First-principles data

| Compound | Space group | System | Theory | Remark | Result |
|---|---|---|---|---|---|
| HCl/α-quartz SiO2(0001), geminal silanol density 9.7 nm⁻² | - | associative (non-dissociative) adsorption at 0.70 nm⁻² | CCSD(T)-corrected RPA+rSE//r2SCAN+rVV10 | not checked against measurements | adsorption energy (negative if bound) -0.20 eV |
| 3C-SiC (F-43m) with N on 0.926% of the C sites (4.5×10²⁰ cm⁻³) | - | periodic array of neutral dopants, at the undoped r2SCAN lattice, no spin-orbit coupling | r²SCAN | not checked against measurements | band velocity relative to the undoped band's (corrected for the array's band folding, at the Fermi surface) 1; spectral weight kept by the unfolded band (at the Fermi surface) 95 %; share of the band on N (at the Fermi surface) 0.9 %; share of the band on the replaced atom before doping (at the Fermi surface) 0.3 % |
| adsorption structure of N2O on bare, non-hydroxylated β-Si3N4(0001) | - | associative (non-dissociative) adsorption at 0.67 nm⁻² | RPBE-D3//r2SCAN+rVV10 | not checked against measurements; the surface is metastable, as it has a lower form | adsorption energy (negative if bound) -1.95 eV |
| amorphous In-Ga-Zn oxide (In:Ga:Zn = 3:2:1) | - | Ga atom (bonded to 4 O; 3.75 Å from the defect) at an O vacancy holding one H (charge +1; as H on metal; the missing O was bonded to 2 In and 1 Zn; nearest metals In at 1.9 Å, Zn at 2.3 Å, In at 2.6 Å, Ga at 2.9 Å and Ga at 3.3 Å) | LAK on r2SCAN geometries | such values missed their lab check; a learned potential made the glass; includes a lasting rearrangement of the glass | quadrupole coupling C_Q of ⁷¹Ga 26.2 MHz |
| isolated neutral Nb–Sb atom pair | - | different orbitals for different spins, lowest state found | scalar-relativistic r2SCAN | - | expectation value of S² (1.4 Å apart) 2.02; expectation value of S² (1.5 Å apart) 6.03; expectation value of S² (1.6 Å apart) 6.04; expectation value of S² (1.8 Å apart) 6.05; expectation value of S² (2 Å apart) 2.04; expectation value of S² (2.2 Å apart) 2.12 |
| InGaZnO4 | P2/m | interstitial Ga, with its cations ordered, net spin 0 μB at charge +3 and 1 μB at charge +2, in a metastable form at charge +3 | r²SCAN | the same atoms are lower as another defect; one charge is never the lowest (negative U); such barriers missed their lab check, and real ones can be far lower | classical capture barrier from the configuration-coordinate curves (hole capture at charge +2) 0.13 eV |
| Ta | #229 | pulled along [111] under a steady isostatic pressure of 8 GPa, otherwise free to deform, stress and strain zeroed after pressurization | GGA-PBEsol | past the first instability in r2SCAN | true tensile stress (at 22.5% tensile strain) 28.4 GPa; true tensile stress (at 25% tensile strain) 30.5 GPa; true tensile stress (at 27.5% tensile strain) 32.4 GPa; true tensile stress (at 30% tensile strain) 33.8 GPa; true tensile stress (at 32.5% tensile strain) 34.5 GPa; true tensile stress (at 35% tensile strain) 34.8 GPa |
| monoclinic HfO2 | #14 | substitutional Si impurity at the Hf site, charge +1, spin 1/2, about C1 symmetry, nucleus: O with 1 Si at 1.79 Å and 2 Hf at 2.39 to 2.51 Å, 2.19 Å from the atom with the most spin | r2SCAN on HSE06 geometries | in a test radical the isotropic part was over 25% off the all-electron value | isotropic ¹⁷O hyperfine coupling a -78.3 MHz; axial ¹⁷O hyperfine coupling b (A∥ = a + 2b) -69.6 MHz |
| aqueous ligand substitution [B(OH)4]⁻ + H2O2 → [B(HO2)(OH)3]⁻ + H2O | - | ligand, in any protonation state: peroxide | PBE0-D3(BJ)/SMD//B3LYP-D4 with no outer waters | not checked against measurements, and ωB97M-V/SMD's mean absolute error on binding constants is 8.1 log units | log10 of the equilibrium constant at 25 °C 2.9 |
| clean W(110) | - | reaction [C2H3O2]* + HfCpCl3 → Cl* + [C2H3O2]Hf(C5H5)Cl2* (HfCpCl3 = trichloro(cyclopentadienyl)hafnium) at a full inhibitor layer of acetic acid (bound by AcOH → C2H3O2* + ½ H2; 7.4 per nm²), supercell area 1.48 nm², p_gas = 10 Pa | transition-state theory on optB88-vdW//r2SCAN+rVV10 | not checked against measurements; from a constrained structure, not a true saddle; with estimated vibrations | log10 of the rate constant of the reaction from the adsorbed state in s⁻¹ (250 °C) -33.2 |
| self-trapped holes (peroxide, charge state +2) in amorphous In-Zn-O (In:Zn = 5:1) | - | on atoms within a few Å of an O site at the top of the valence band, originally bonded to Zn at 1.97 Å, Zn at 1.98 Å, In at 2.18 Å, Zn at 2.19 Å, In at 2.61 Å | HISS | a learned potential made the glass; not checked against measurements, and a related check on crystals missed; one site in one model | transition level below conduction band (+2/0) 1.30 eV; transition level above valence band (+2/0) 1.38 eV |
| bare NiO(100) | - | etch step *OH + *OH → *O + H2O(g) (H2O forming from OH and a neighbouring OH; once the site has reacted with 2 HCl), 1.38 nm² cell | r2SCAN+rVV10 | no Hubbard U | Bader charge of the reacting H atom at the transition state 0.62 e |
| ordered GeSe0.75S0.25 | #2 | B interstitial defect, alloy with ordered site occupancies | r2SCAN+rVV10 with HSE06 band edges | a lower state may be missing; a charge may not be stable; such peaks were too low in GaN | emission peak if radiative (hole capture at charge -2) 0.64 eV |
| gas-phase dissociative electron attachment e⁻ + TaCl4(NHMe) → TaCl4 + NHMe⁻ | - | - | PBE0-D3(BJ)//ωB97X-D3(BJ) | not checked against measurements | thermochemical threshold energy at 0 K 3.10 eV |
| bare TiN(100) | - | MoCl5 adsorbed on a full inhibitor layer of ethanol (bound by EtOH → C2H5O* + ½ H2; 6.7 per nm²), 1.78 nm² cell, gas at 10 Pa | transition-state theory on optB88-vdW//r2SCAN+rVV10 | not checked against measurements; each molecule is taken to wait as the bound ion; the adsorbed precursor is ionized, so this holds only at about one per cell; with estimated vibrations | log10 of the equilibrium fractional coverage by the intact molecule, ignoring reactions (400 °C) -2.7 |
| wurtzite InN | P63mc | Hf on In's site | HSE06 + a hydrogenic model with r2SCAN's band mass | an unsure finite-size correction; spin-orbit coupling matters here, and is left out; less sure for a partly filled d or f shell; this method missed its lab check | transition level above valence band (+1/0) 0.68 eV; transition level below conduction band (+1/0) 0.00 eV |
| reaction C2* → 2 C* on Co/Si-terminated CoSi(100) precovered with 15.4 Si per nm² | - | slab cell with a surface area of 1.17 nm² | rev-vdW-DF2 | this method missed its lab check on clean surfaces' barriers; the surface itself rearranges; the layer rearranges into a higher form than its reference, and a lower one may exist | activation barrier from the adsorbed reactant 1.17 eV; reverse activation barrier from the separately adsorbed products 1.95 eV; energy of the transition state less that on the clean surface, both relative to the gas -1.22 eV |
| GaAl7N8 | Cm | interstitial C, an ordered alloy, with the pure elements as reservoirs | r2SCAN with HSE06 band edges | a lower state may be missing; not checked against measurements | formation energy with Fermi level in mid gap 6.34 eV; most stable charge with Fermi level in mid gap 1 e |
| surface reaction Al(N(CH3)2)Cl2(ads) → Al(N(CH3)2)Cl(ads) + Cl(ads) on CoAl(110) with Al/Co termination | - | - | r2SCAN+rVV10//rev-vdW-DF2 | this method puts whole depositions too far uphill; the slab's lower magnetic state isn't used | reaction energy (each species adsorbed separately) -0.28 eV |
| the gas-phase reaction GeH3(NMe2) → GeH2 + HNMe2 | - | - | PBE0-D3(BJ) | not checked against measurements | reaction enthalpy at 298 K 153.5 kJ/mol; reaction entropy at 298 K and 1 bar 156 J/(mol K) |
| amorphous hydrogenated silicon carbide (a-SiC:H) containing 42 at.% hydrogen (Si40C44H60 model) | - | reaction Si-C + H2 → Si-H + H-C of one molecule with one Si-C bond, at the bond with the lowest TS energy found | PBE0-D3(BJ) on r2SCAN+rVV10 geometries | barely checked against measurements; the glass is a bond-switching model; probably about 0.2 eV too low, to judge by coupled cluster on molecules | activation barrier (from the molecule's lowest state beside the bond) 1.20 eV |
| cyclo-C(CH2CH3)CH2CHCHCHCH adsorption structure on Mo(110) | - | - | rev-vdW-DF2 | this method missed its lab check | formation energy (against CH4(g) and H2(g)) 5.10 eV |
| H-Si(111) surface with each top Si atom singly terminated | - | etch step (*Si)GeBr3 + HF(g) + H2O(g) → *SiH + GeBr3F(g) + H2O(g) (HF breaking the last Ge-Si back bond, with H2O as the proton's relay), A_cell = 1.15 nm² | HSE06-D3(BJ)//r2SCAN+rVV10 | its k-points omit Γ, so the gap may be too wide | computed gap of the thin slab with its surface states (before the step) 1.85 eV; highest occupied level of the slab (before the step, relative to vacuum) -5.91 eV; lowest unoccupied level of the slab (before the step, relative to vacuum) -4.06 eV; computed gap of the thin slab with its surface states (at the transition state) 1.27 eV; computed gap of the thin slab with its surface states (after the step, with any gaseous product gone) 1.85 eV; highest occupied level of the slab (after the step, with any gaseous product gone, relative to vacuum) -5.27 eV |
| free-standing wurtzite (P6_3mc) ZnO(0001) slab with 4 cation layers | - | 2×2 cell, adsorbates: OH⁻ (positive face) and H⁺ (negative face), coverage 2 per 36 Å² on each face | r2SCAN+rVV10 | not checked against measurements | mean cation Bader charge in cation layer 1 (counted from the polarization's positive face) 1.29 e; mean cation Bader charge in cation layer 2 (counted from the polarization's positive face) 1.27 e; mean cation Bader charge in cation layer 3 (counted from the polarization's positive face) 1.27 e; mean cation Bader charge in cation layer 4 (counted from the polarization's positive face) 1.26 e |